First-principles data

1. Ti2RhSe6 (C2/m, #12): r2SCAN+rVV10 states at the Fermi level 0.24 per eV per atom
2. Al3SrSi (I4mm, #107): DFT-r2SCAN states at the Fermi level 0.33 per eV per atom